Simulation summary

the reaction CH3CH2C(O)CCCHCHC* → CH3CH2C(C)O* + CCHCHC* on Mo(321) | optB88-vdW//rev-vdW-DF2 (remark: the same calculation in rev-vdW-DF2 missed its lab check) | reaction barrier measured from the adsorbed reactant 0.93 eV
the reaction CH* → C* + H* on Ru(10-11) | rev-vdW-DF2 (remark: this method missed its lab check) | reaction barrier measured from the adsorbed reactant 0.90 eV
surface reaction Rh(acac)2(ads) → Rh(acac)(ads) + acac(ads) on Rh(111), acac: acetylacetonate | RPBE//rev-vdW-DF2 (remark: DFT didn't follow the whole path) | reaction barrier measured from the adsorbed reactant 0.79 eV
C₂H₆* decomposition to C₂H₅* + H* on the Si termination of C49-TiSi₂(021) in the a < c < b cell setting | rev-vdW-DF2 (remark: this method missed its lab check) | reaction barrier measured from the adsorbed reactant 1.48 eV | ETS relative to the gas-phase reactant 1.27 eV